Computed values

compound; space group; functional; result
CuLaO₆SbSr; #7; DFT (r2SCAN); "effective mass of holes at 4° to the ab-plane normal 1.1 m0; effective mass of holes in the b direction 3.4 m0; m* of holes at 4° from the a-axis 3.5 m0"
Bi₂Pd₄Sb₂Zr₃; #121; DFT (r2SCAN); ab-plane hole mass 0.38 m0
AsCeMnO₅; #15; r2SCAN+U; c-axis hole effective mass 25 m0
UGeSe4; P2/m; r2SCAN+rVV10; "c-axis hole effective mass 0.61 m0; effective mass of holes in the b direction 2.0 m0; effective mass of holes in the a direction 9.7 m0"
C₇H₅NO₃S; #14; r2SCAN+rVV10; "effective mass of holes in the b direction 2.2 m0; effective hole mass 3° away from the [101̄] direction 7.6 m0; effective hole mass 15° away from the [101] direction 14 m0"
I₄MnPb; #12; r2SCAN+U+rVV10; "hole effective mass at 12° from the c axis 0.48 m0; effective mass of holes in the b direction 1.3 m0; mh* (12° from a*) 1.5 m0"
ordered MgTe₀.₅Se₀.₅; #123; DFT (r2SCAN); "ab-plane hole mass 0.64 m0; c-axis hole effective mass 0.80 m0"
InMnS₇Y₃; #173; DFT (r2SCAN); "ab-plane hole mass 3.7 m0; c-axis hole effective mass 2.5 m0"